Simulation summary

crystal, case, theory, remark, mean d_Si-O at the adsorbate-surface interface [angstrom], mean Bader charge summed over the atoms of a molecule's largest adsorbed fragment [e], "shift in the slab cell's dipole moment on inhibitor coverage, relative to the uninhibited surface (positive end towards vacuum counted as positive) [e Å]"
"methylated a-SiO2 slab modeling SiOCH, bearing 2.8 Si-CH3 groups and 1.4 OH groups per nm²", "full inhibitor layer of bis(dimethylamino)dimethylsilane (bound by SiMe2(NMe2)2 + H* → SiC4H12N* + C2H7N), in-plane cell area 1.45 nm², areal density of 0.7 molecules/nm²", r2SCAN+rVV10, another form might fill its gaps; one patch of a glass that a learned potential made; the slab may have a lower form, 1.64, 0.87, 0.16